Simulation summary

PBEsol on HSE06 geometries gives the S-S pair (S_O–S_O) in monoclinic gallium sesquioxide (charge +1, spin 1/2, on the O site with 3 Ga at a mean 1.91 Å and the O site with 3 Ga at a mean 1.91 Å, about Ci symmetry, nucleus: Ga with 5 O at 1.91 to 2.12 Å and 1 S at 2.31 Å, 2.31 Å from the atom with the most spin, mean of 2 alike) (remark: this charge is never the stable one; the isotropic part lacks core polarization) an isotropic ⁶⁹Ga hyperfine coupling a of -28.0 MHz and an axial ⁶⁹Ga hyperfine coupling b (A∥ = a + 2b) of 0.76 MHz.
HSE06 predicts that the P-Be pair (P_N–Be_Ga) in gallium mononitride (charge 0, spin 1/2, about Cs symmetry, nucleus: Ga with 3 N at 1.92 to 1.94 Å and 1 P at 2.24 Å, 2.24 Å from the atom with the most spin, mean of 2 alike) (remark: the isotropic part lacks core polarization) has an isotropic ⁶⁹Ga hyperfine coupling a of -39.0 MHz and an axial ⁶⁹Ga hyperfine coupling b (A∥ = a + 2b) of 4.62 MHz.